* triclinic BiMn2SnO6 (bismuth manganese tin oxide) [#1]: r2SCAN+U shifted to the HSE06 gap index of refraction at 589 nm for light polarized 47° from the c-axis 2.23, index of refraction at 589 nm for light polarized 48° from the c-axis 2.45, refractive index at 589 nm for light polarized at 32° to a 2.51
* orthorhombic Sr3MnN3 (strontium manganese nitride) [#63]: r2SCAN shifted to the HSE06 gap refractive index along the a axis at 589 nm 2.72, index of refraction for b-polarized light (589 nm) 2.82, n (E ∥ c, λ = 589 nm) 2.96
* orthorhombic Mg3(BO3)2 [#58]: r2SCAN shifted to the HSE06 gap refractive index along the a axis at 589 nm 1.66, index of refraction for b-polarized light (589 nm) 1.63, n (E ∥ c, λ = 589 nm) 1.65 [measured: refractive index = 1.6527 (at 589 nm, least principal value, 298 K), refractive index = 1.6514 (kotoite, single crystal, at 589 nm, least principal value, artificial crystal, prism)]
* monoclinic Cs3Dy2TmSe6 (cesium dysprosium thulium selenide) [#12]: r2SCAN+rVV10 shifted to the HSE06 gap refractive index n for 589 nm light polarised normal to (001) 2.36, index of refraction for b-polarized light (589 nm) 2.45, refractive index along the a axis at 589 nm 2.45
* triclinic ZnIn2Te2Se2 [#1]: r2SCAN+rVV10 shifted to the HSE06 gap index of refraction at 589 nm for light polarized 54° from the c-axis 3.19, refractive index at 589 nm for light polarized at 33° to a 3.21, real part of the refractive index at 589 nm with the electric field 38° off the b axis 3.28
* monoclinic TlTaOBr2Cl2 [#5]: r2SCAN+rVV10 shifted to the HSE06 gap index of refraction for b-polarized light (589 nm) 2.26, refractive index at 589 nm for light polarized at 3° to a 2.27, refractive index approximately perpendicular to (001) at a wavelength of 589 nm 2.46
* natrotantite (Na2Ta4O11): r2SCAN shifted to the HSE06 gap ordinary refractive index at 589 nm 2.12, n (E ∥ c, λ = 589 nm) 2.20
* tetragonal ordered BaHf0.5Zr0.5N2 [#99]: r2SCAN shifted to the HSE06 gap ordinary refractive index at 589 nm 2.76, n (E ∥ c, λ = 589 nm) 2.78
* FrLiZnTe2 [I-4m2]: r2SCAN+rVV10 shifted to the HSE06 gap ordinary refractive index at 589 nm 2.65, n (E ∥ c, λ = 589 nm) 2.56
* C11H11N3O2 [Cc]: r2SCAN+rVV10 shifted to the HSE06 gap index of refraction at 589 nm for light polarized 15° from the c-axis 1.66, index of refraction for b-polarized light (589 nm) 1.81, refractive index at 589 nm for light polarized at 16° to a 1.98
* alpha-MnTe [P63/mmc]: r2SCAN+rVV10 shifted to the HSE06 gap ordinary refractive index at 589 nm 4.17, n (E ∥ c, λ = 589 nm) 4.12 [measured: refractive index = 3.24 (in the basal plane, measured between 8 and 14 um, light propagating along c), refractive index = 3.26 (at 589 nm)]
* tetragonal RbLi2SeCl [#107]: r2SCAN+rVV10 shifted to the HSE06 gap ordinary refractive index at 589 nm 1.86, n (E ∥ c, λ = 589 nm) 1.87